crystal, symmetry, case, theory, remark, result
bond scission of adsorbed CH3C(CH2)N that gives CH3C(CH)N* and H* on molybdenum (111), -, -, rev-vdW-DF2, this method missed its lab check, activation barrier from the adsorbed reactant 0.26 eV
GaN, P63mc, "P on N's site at the inversion domain boundary of the type IDB* on (10-10), charge 0", r2SCAN, -, Bader charge of P (on the site nearest the fault plane) -1.16 e; distance from P to its nearest atom (on the site nearest the fault plane) 2.181 Å; Bader charge of P (far from the fault) -1.11 e; distance from P to its nearest atom (far from the fault) 2.196 Å; relaxation volume (far from the fault) 14.5 Å³
amorphous Al2O3 surface bearing 7.2 OH groups per nm², -, "reaction OH* + nPrCOOH → C4H7O2* + H2O (nPrCOOH = butanoic acid), lateral cell area: 1.11 nm²", r2SCAN+rVV10, this method missed its lab check on barriers; one patch of a glass that a learned potential made; the slab has a lower form, activation barrier (from the adsorbed state) 0.55 eV; transition-state energy (relative to the separated reactants) -1.00 eV
"2-atom Ir cluster on TiN(111), with a full layer of O in the places of the next N, and H on one O in three", -, lowest-energy 3D or upright configuration, r2SCAN+rVV10, an idealized termination, shortest Ir-Ir distance within the cluster 2.24 Å; shortest distance to a surface O atom 2.06 Å; net Bader charge on the cluster 0.02 e; net Hirshfeld spin moment on the cluster 3.8 μB; adhesion energy against the free cluster frozen in this shape (positive if bound) 1.92 eV
"CH2* on CO-precovered Ir(111), 7.8 CO nm⁻²", -, simulation cell of 1.03 nm² in the surface plane, optB88-vdW//rev-vdW-DF2, "the same calculation in rev-vdW-DF2 missed its lab check on clean surfaces; the layer rearranges into a higher form than its reference, and a lower one may exist", formation energy (against CH4(g) and H2(g)) 1.10 eV
Al substitution for Si at the Σ11 (113)[1-10] symmetric tilt GB in fluorite NiSi2, -, A = 0.72 nm² per solute, PBEsol, not checked against measurements, Rice-Wang change in the work of separation per solute atom (negative if embrittling) (solute left where the cleavage finds it) 0.52 eV
the reaction CH3CH2I* → C2H5* + I* on Rh(111), -, -, rev-vdW-DF2, -, C-I distance in the transition state (breaking bond) 2.73 Å; magnitude of the transition state's imaginary frequency (rigid slab) 306 cm-1; net Bader charge on the adsorbate in the transition state 0.12 e; zero-point correction to the forward barrier -0.08 eV
an adlayer of atomic Ti on Si-terminated C54-TiSi2(111), -, 1.36 nm² cell, optB88-vdW//rev-vdW-DF2, "not checked against measurements; lies above a mixture of thinner and denser layers in rev-vdW-DF2; the program warned about an electronic state; may be far too high, as forms that rebuild the surface were set aside", "mean formation energy per adsorbate (13.2 per nm², against Ti(s)) 0.04 eV"
cubic Al3Sc (scandium trialuminide), No. 221, "free-standing [100] nanowire (d = 0.92 nm), 16-atom Al12Sc4 repeat unit", RPBE on rescaled r2SCAN geometries, this method missed its lab check on elements' work functions, work function 3.66 eV
180° domain boundary on (10-10) in wurtzite ZnS, -, "IDB* boundary on {10-10}, +4% equibiaxial strain ⊥ c", r2SCAN+rVV10, not checked against measurements; small changes of the gap are unreliable, "theoretical band gap (of a single domain, on the supercell's k-mesh) 2.47 eV; theoretical band gap (with the walls, on the supercell's k-mesh) 2.45 eV; valence band edge relative to a single domain's 0.02 eV; conduction band edge relative to a single domain's 0.00 eV"
elementary step CCHCHCC* → CHCHCC* + C* on IrAl(110) with mixed Al/Ir termination, -, -, harmonic transition-state theory on RPBE//rev-vdW-DF2, "the barrier may be too low, as DFT didn't follow the whole path", "log10 of the forward rate constant in s⁻¹ (200 °C) -5.4; log10 of the forward rate constant in s⁻¹ (300 °C) -2.2; log10 of the forward rate constant in s⁻¹ (400 °C) 0.2; log10 of the backward rate constant in s⁻¹ (300 °C, per site at unit coverages) 7.0"
clean (001) surface of silicon with 2×1 periodicity, -, "reaction C2H4(g) → C2H4* (addition to dangling bonds; one C atom bonds to each site) at the two atoms of one dimer (bare Ge and bare Ge), 2.36 nm² slab cell", r2SCAN+rVV10, not checked against measurements, adsorption energy before reaction (negative if bound) -0.83 eV; reaction energy (from the separated reactants to the product) -1.46 eV
the gas-phase reaction IrF5 → IrF4 + F, -, -, ωB97M-V//PBE0-D3(BJ) in PySCF, not checked against measurements, reaction enthalpy at 298 K 170.8 kJ/mol
α-cristobalite SiO2(101) slab with single (Q3) silanols at a coverage of 4.9 nm⁻², -, "O atom (in C6H17HfN2O2; bonded to O and Hf) of the adsorbed product of the step O-Hf(NEtMe)3* + H2O2 → O-Hf(NEtMe)2(OOH)* + HNEtMe (earlier: Hf(NEtMe)4 binds at O-H and loses NEtMe as HNEtMe), θ = 0.61 nm⁻²", r2SCAN ΔSCF on r2SCAN+rVV10 geometries, "its lab check passed, but had no case like this; the product may have lower forms", initial-state part of the O 1s shift (relative to the substrate's own line) 0.32 eV
single Mg atom on freestanding 1H-MoSe2 monolayer with one Se vacancy in the top Se layer, -, "adsorption geometry, approach from the underside", r2SCAN+rVV10, this method missed its lab check, height above the sheet's mid-plane -3.46 Å
amorphous In-Zn mixed oxide with a molar In-to-Zn ratio of 2:1, -, "O atom (of a hydroxyl; neighbours Zn at 2.04 Å (which has 4 O), In at 2.21 Å (6 O), In at 2.27 Å (5 O); H at 0.981 Å; 0.98 Å from the defect) at interstitial H (charge +1; as a hydroxyl; nearest metals Zn at 2.4 Å, Zn at 2.5 Å, In at 2.6 Å, In at 2.7 Å and In at 2.9 Å)", LAK on r2SCAN geometries, such values missed their lab check; a learned potential made the glass, quadrupole coupling C_Q of ¹⁷O -5.68 MHz; field-gradient asymmetry η 0.08